{"compound": "Au3In4Bi3", "space_group": "P3m1", "method": "r2SCAN meta-GGA", "unit-cell edge length a [angstrom]": 4.492, "lattice parameter c [angstrom]": 15.46, "theoretical density [g/cm^3]": 10.31, "mean NN distance [angstrom]": 2.850, "separation of the closest pair of atoms [angstrom]": 2.741}
{"compound": "ordered Mg₂IrGe₀.₅Si₀.₅", "space_group": "P-6m2", "system": "point defect Sb_Ge, 1 in 4", "method": "r2SCAN meta-GGA", "unit-cell edge length a [angstrom]": 4.259, "lattice parameter c [angstrom]": 8.748, "average distance from the impurity site to the 3 nearest atoms [angstrom]": 2.536, "per-atom volume change ΔV/V_0 [%]": 1.371}
{"compound": "Ga₆PAs₅", "space_group": "Pmm2", "system": "point defect In_Ga (site 1 of 4), 1 in 24", "method": "r2SCAN meta-GGA", "unit-cell edge length a [angstrom]": 3.993, "length of lattice vector b [angstrom]": 11.99, "lattice parameter c [angstrom]": 5.644, "average distance from the impurity site to the 4 nearest atoms [angstrom]": 2.578, "per-atom volume change ΔV/V_0 [%]": 0.986}
{"compound": "Mg₃Cd₄S₆Se", "space_group": "Cm", "system": "point defect Bi_S (site 2 of 6), 1 in 12", "method": "r2SCAN meta-GGA", "unit-cell edge length a [angstrom]": 13.85, "length of lattice vector b [angstrom]": 4.176, "lattice parameter c [angstrom]": 12.38, "average distance from the impurity site to the 4 nearest atoms [angstrom]": 2.825, "per-atom volume change ΔV/V_0 [%]": 3.365}
{"compound": "Cu (copper)", "system": "point defect As_Cu, 1 in 27", "method": "r2SCAN meta-GGA", "unit-cell edge length a [angstrom]": 3.597, "average distance from the impurity site to the 12 nearest atoms [angstrom]": 2.574, "per-atom volume change ΔV/V_0 [%]": 1.622}
{"compound": "SrAuAs", "space_group": "P-6m2", "system": "point defect Hg_Au (site 2 of 2), 1 in 12", "method": "r2SCAN meta-GGA", "unit-cell edge length a [angstrom]": 4.487, "lattice parameter c [angstrom]": 12.90, "average distance from the impurity site to the 3 nearest atoms [angstrom]": 2.706, "per-atom volume change ΔV/V_0 [%]": 0.687}
{"compound": "Cr₃Ni₁₂Zn", "space_group": "P4/mmm", "method": "r2SCAN meta-GGA", "unit-cell edge length a [angstrom]": 3.521, "lattice parameter c [angstrom]": 14.12}
{"compound": "Sn₂Si₂Ge₃", "space_group": "Cm", "method": "r2SCAN meta-GGA", "unit-cell edge length a [angstrom]": 7.191, "length of lattice vector b [angstrom]": 4.151, "lattice parameter c [angstrom]": 23.86}